Computed values

DFT (LDA) predicts that the (10-10) surface of CoAg<sub>2</sub>Cu<sub>3</sub> (P-3m1, trigonal) (9.2 Å film) has a magnetic moment per atom of 0.26 Bohr magnetons per atom. DFT-PBEsol gives the (100) surface of neodymium oxide bromide (P4/nmm, tetragonal) (4.0 Å film) a magnetic moment per atom of 1.00 Bohr magnetons per atom. DFT-HSE06 gives Rh<sub>2</sub>Ni<sub>3</sub> (R-3m, rhombohedral) a magnetic moment per atom of 0.76 Bohr magnetons per atom. DFT-HSE06 gives NbRu2Fe (P4/mmm) a magnetic moment per atom of 1.15 Bohr magnetons per atom. DFT-HSE06 gives Co<sub>4</sub>Pt<sub>6</sub>Ni<sub>2</sub>Cu<sub>3</sub>Au (P1, triclinic) a magnetic moment per atom of 0.70 Bohr magnetons per atom. DFT-PBEsol gives RbGdSe<sub>2</sub> (R-3m, rhombohedral) a magnetic moment per atom of 1.75 Bohr magnetons per atom. DFT-PBEsol predicts that a (101)-oriented slab of RuCo<sub>4</sub>Al<sub>5</sub> (about 11 Å thick ({510} on the underlying cubic axes)) has a magnetic moment per atom of 0.16 Bohr magnetons per atom. DFT-r2SCAN predicts that Fe2Co3PtNi2 (Cmmm) has a magnetic moment per atom of 1.65 Bohr magnetons per atom. AM05+U predicts that Cu4Co2SiGeO10 (Cm) has a magnetic moment per atom of 0.56 Bohr magnetons per atom. DFT-PBEsol predicts that Fe<sub>9</sub>Mo<sub>3</sub>Co<sub>2</sub> (Amm2, orthorhombic) has a magnetic moment per atom of 1.45 Bohr magnetons per atom. SCAN predicts that L12 TiCo<sub>3</sub> (remark: doubtful) has a magnetic moment per atom of 0.72 Bohr magnetons per atom. SOGGA predicts that the (110) surface of WMnFeAl (F-43m) (4.1 Å film) has a magnetic moment per atom of 0.52 Bohr magnetons per atom. SOGGA gives the (110) surface of SrV<sub>3</sub>O<sub>8</sub> (C2/m, monoclinic) (14.0 Å film) a magnetic moment per atom of 0.08 Bohr magnetons per atom. DFT (LDA) gives the (110) surface of ScTiCo2 (Fm-3m) (6.4 Å film) a magnetic moment per atom of 0.00 Bohr magnetons per atom. DFT-HSE06 gives Co6CuAg (Pmm2) (remark: doubtful: the cell isn't fully relaxed) a magnetic moment per atom of 1.52 Bohr magnetons per atom. DFT-r2SCAN predicts that the (11-20) surface of TbAl<sub>2</sub>Ge<sub>2</sub> (P-3m1, trigonal) (4.2 Å film) has a magnetic moment per atom of 1.19 Bohr magnetons per atom.